First-principles data

Within PBEsol, an ordered alloy with Bi on 1 of 16 Si sites in Si (Fd-3m) (neutral Si15Bi cell of symmetry F-43m, in shear on (111) along [11-2], other stresses relaxed) (remark: not checked against measurements; another distortion may set in much earlier; earlier instabilities weren't tested) is found to have an ideal shear strength (first peak of the true stress) of 5.09 GPa, an engineering shear strain at the peak stress of 28 % and a change in the ideal shear strength from the pure host's of -24.0 %. Within HSE06 on r2SCAN geometries, indium monophosphide (No. 216) (shear plane (001), shear direction [100], remaining stresses zero) (remark: the same calculation in r2SCAN missed its lab check; a rough estimate, from a coarse k-mesh) is found to have an ideal shear strength (estimated at r2SCAN's peak strain) of 12.1 GPa.